* SrPdIn (space group No. 62): r²SCAN+rVV10 E$_f$ -0.7 eV/atom
* Ca$_7$MgMo$_8$O$_{32}$ (space group No. 82): r²SCANh E$_f$ -2.7 eV/atom
* Fe$_2$Co$_3$Ge (space group No. 164): r2SCAN E$_f$ -0.2 eV/atom
* ordered Ta$_{1.5}$Nb$_{0.5}$S$_3$ (space group No. 182): r2SCAN E$_f$ -1.3 eV/atom